First-principles data

r²SCAN ΔSCF predicts that the (Sc(Hf)–S(O)) defect complex in m-hafnia (charge -1, on the O site with 3 Hf at 2.04 to 2.14 Å, atom: S with 1 Sc at 2.35 Å, 4 Hf at 2.37 to 3.15 Å and 8 O at 2.72 to 3.03 Å, part of the defect) (remark: such values missed their lab check, which had only other elements) has a S 2p core-level binding energy shift relative to substitutional S on the O site in charge state 0 of -0.42 eV, an initial-state contribution to the S 2p core-level shift relative to substitutional S on the O site in charge state 0 of -0.39 eV and a final-state contribution to the S 2p core-level shift relative to S on the O site in charge state 0 of -0.03 eV.
r²SCAN ΔSCF on HSE06+D3(BJ) geometries gives an S atom (bonded to 1 S at 2.02 Å and 3 Mo at 2.39 to 2.40 Å; bonded to the added S; 1.4 Å into the monolayer MoS2 from the interface) at S on O's site (charge +2; 0.6 Å into the amorphous Al2O3 from the interface) in a stack of Al₂O₃ (amorphous) on MoS₂ (monolayer) (remark: atoms' shifts narrowly missed their lab check; one small model of the interface; includes a wider rearrangement of the stack; atoms move off their sites) a S 2p core-level binding-energy shift relative to the mean line inside the defect-free monolayer MoS₂ of 2.37 eV.